At the PET-MAD-S 1.6 (machine-learned potential) level, Ca2Ir2Al3 (C2/m) shows a formation energy from the elements of -0.78 eV per atom.
According to r2SCAN, β-PtO2 (Pnnm) has a formation energy from the elements of -0.63 eV per atom. In experiments on PtO2 (phase not stated), the formation enthalpy is -0.46287 eV/atom (298 K).
At the LDA level, SbNbSe4 (C2/m) (remark: doubtful: it includes the strain energy of another functional's geometry) shows a formation energy from the elements of -0.46 eV per atom.
According to AM05, TaRuRhGa (I-4m2) (remark: doubtful: it includes the strain energy of another functional's geometry) has a formation energy from the elements of -0.57 eV per atom.
According to PBEsol, In3Ga3As2Sb4 (C222) has a formation energy from the elements of 0.01 eV per atom.
According to r2SCAN, L21 Rh2CuSn has a formation energy from the elements of -0.37 eV per atom.
At the r2SCAN+rVV10+SOC level, Pb4SnS5 (C2/m) (remark: doubtful: it includes the strain energy of another functional's geometry) shows a formation energy from the elements of -0.58 eV per atom.
According to HSE06, Sc3In2Al3N8 (P3m1) has a formation energy from the elements of -1.12 eV per atom.
According to SG4, CsRb3Sc4S8 (R3m) (remark: doubtful: it includes the strain energy of another functional's geometry) has a formation energy from the elements of -1.66 eV per atom.
According to PBEsol, KAg3ZrSe2S2 (Cmm2) has a formation energy from the elements of -0.76 eV per atom.
According to HSE06, HfZr2AlN (Cmcm) has a formation energy from the elements of -1.06 eV per atom.
According to WC, HfZr2Ru3 (P-3m1) (remark: doubtful: it includes the strain energy of another functional's geometry) has a formation energy from the elements of -0.71 eV per atom.